{"formula": "PbZnS2", "sg": "P-4m2", "case": "on the lattice of CdZnS2", "xc": "r²SCAN", "hole effective mass mh* harmonically averaged over directions [m_0]": 0.423}